Computed values

With DFT (r2SCAN), we obtain for elpasolite Rb2NaErF6 an electron effective mass m_n* (density of states) of 0.50 m0, an effective density of states for electrons at T = 300 K of 9e+18 cm^-3, an energy separation to the next conduction band of 1.94 eV, a hole eff. mass of 6.1 m0, an effective hole mass for density of states calculations of 20 m0 and a N_v at 300 K of 2.2e+21 cm^-3.
Calculations on BaSrTiS4 [P21/m] with r²SCAN+rVV10 yield an electron effective mass m_n* (density of states) of 2.6 m0, an effective density of states for electrons at T = 300 K of 1.1e+20 cm^-3, an energy separation to the next conduction band of 0.19 eV, a hole eff. mass of 1.4 m0, an effective hole mass for density of states calculations of 4.4 m0 and a N_v at 300 K of 2.3e+20 cm^-3.
Calculations on CuSbOS [P4/nmm] with DFT (r2SCAN) yield an electron effective mass m_n* (density of states) of 0.32 m0, an effective density of states for electrons at T = 300 K of 4.5e+18 cm^-3, an energy separation to the next conduction band of 0.12 eV, a hole eff. mass of 0.59 m0, an effective hole mass for density of states calculations of 2.3 m0 and a N_v at 300 K of 8.8e+19 cm^-3.
Calculations on M-fergusonite SmTaO4 with DFT (r2SCAN) yield an electron effective mass m_n* (density of states) of 1.8 m0, an effective density of states for electrons at T = 300 K of 6.2e+19 cm^-3, an energy separation to the next conduction band of 0.17 eV, a hole eff. mass of 2.2 m0, an effective hole mass for density of states calculations of 2.7 m0 and a N_v at 300 K of 1.1e+20 cm^-3.
Calculations on monoclinic Zr2PdPtSn2 [Pm, monoclinic] with DFT (r2SCAN) yield an electron effective mass m_n* (density of states) of 0.78 m0, an effective density of states for electrons at T = 300 K of 1.7e+19 cm^-3, an energy separation to the next conduction band of 0.15 eV, a hole eff. mass of 0.82 m0, an effective hole mass for density of states calculations of 2.5 m0 and a N_v at 300 K of 1e+20 cm^-3.
Calculations on rhombohedral Fr2KGa3F12 [R-3m, rhombohedral] with DFT (r2SCAN) yield an electron effective mass m_n* (density of states) of 0.49 m0, an effective density of states for electrons at T = 300 K of 8.5e+18 cm^-3, an energy separation to the next conduction band of 3.21 eV, a hole eff. mass of 22 m0, an effective hole mass for density of states calculations of 23 m0 and a N_v at 300 K of 2.8e+21 cm^-3.
Calculations on FrLiCm2O4 [Cmcm] with DFT (r2SCAN) yield an electron effective mass m_n* (density of states) of 0.87 m0, an effective density of states for electrons at T = 300 K of 2.1e+19 cm^-3, a separation between the lowest conduction band and the next one of the same spin of 0.17 eV, a hole eff. mass of 4.0 m0, an effective hole mass for density of states calculations of 6.1 m0 and a N_v at 300 K of 3.8e+20 cm^-3.
Calculations on MgMnF6 [P-31c] with r²SCAN+U yield an electron effective mass m_n* (density of states) of 30 m0, an effective density of states for electrons at T = 300 K of 4.1e+21 cm^-3, a separation between the lowest conduction band and the next one of the same spin of 0.00 eV, a hole eff. mass of 7.7 m0, an effective hole mass for density of states calculations of 15 m0 and a N_v at 300 K of 1.4e+21 cm^-3.
Calculations on triclinic C14H11N3O5 [P-1, triclinic] with r²SCAN+rVV10 yield an electron effective mass m_n* (density of states) of 9.3 m0, an effective density of states for electrons at T = 300 K of 7.1e+20 cm^-3, an energy separation to the next conduction band of 0.13 eV, a hole eff. mass of 4.2 m0, an effective hole mass for density of states calculations of 5.2 m0 and a N_v at 300 K of 3e+20 cm^-3.
Calculations on orthorhombic Ba5In2Sb6 [Pbam, orthorhombic] with r²SCAN+rVV10 yield an electron effective mass m_n* (density of states) of 0.71 m0, an effective density of states for electrons at T = 300 K of 1.5e+19 cm^-3, an energy separation to the next conduction band of 0.00 eV, a hole eff. mass of 0.42 m0, an effective hole mass for density of states calculations of 0.99 m0 and a N_v at 300 K of 2.5e+19 cm^-3.
Calculations on Li2Cu2ThSe4 [C2/m] with DFT (r2SCAN) yield an electron effective mass m_n* (density of states) of 1.6 m0, an effective density of states for electrons at T = 300 K of 4.9e+19 cm^-3, an energy separation to the next conduction band of 0.96 eV, a hole eff. mass of 1.1 m0, an effective hole mass for density of states calculations of 3.1 m0 and a N_v at 300 K of 1.3e+20 cm^-3.
With r²SCAN+rVV10, we obtain for monoclinic Ca2LaAgTe4 [P2/m, monoclinic] an electron effective mass m_n* (density of states) of 0.80 m0, an effective density of states for electrons at T = 300 K of 1.8e+19 cm^-3, an energy separation to the next conduction band of 1.31 eV, a hole eff. mass of 0.76 m0, an effective hole mass for density of states calculations of 1.5 m0 and a N_v at 300 K of 4.8e+19 cm^-3.
With DFT (r2SCAN), we obtain for rhombohedral K4CaF6 [R-3c, rhombohedral] an electron effective mass m_n* (density of states) of 0.59 m0, an effective density of states for electrons at T = 300 K of 1.1e+19 cm^-3, an energy separation to the next conduction band of 1.75 eV, a hole eff. mass of 36 m0, an effective hole mass for density of states calculations of 37 m0 and a N_v at 300 K of 5.6e+21 cm^-3.
With r²SCAN+U, we obtain for trigonal NiPtF6 [P-31c, trigonal] an electron effective mass m_n* (density of states) of 9.0 m0, an effective density of states for electrons at T = 300 K of 6.8e+20 cm^-3, a separation between the lowest conduction band and the next one of the same spin of 0.00 eV, an exchange splitting between the conduction band minima of the two spin channels of 0.04 eV, a hole eff. mass of 6.5 m0 and an effective hole mass for density of states calculations of 6.6 m0.
Calculations on C2H14N2O6P2 [P21/c] with r²SCAN+rVV10 yield an electron effective mass m_n* (density of states) of 1.1 m0, an effective density of states for electrons at T = 300 K of 2.9e+19 cm^-3, an energy separation to the next conduction band of 0.11 eV, a hole eff. mass of 7.9 m0, an effective hole mass for density of states calculations of 11 m0 and a N_v at 300 K of 9e+20 cm^-3.
With r²SCAN+U, we obtain for triclinic Mg2InWO6 [P1, triclinic] an electron effective mass m_n* (density of states) of 0.78 m0, an effective density of states for electrons at T = 300 K of 1.7e+19 cm^-3, a separation between the lowest conduction band and the next one of the same spin of 0.78 eV, an exchange splitting between the conduction band minima of the two spin channels of 0.43 eV, a hole eff. mass of 10 m0 and an effective hole mass for density of states calculations of 12 m0.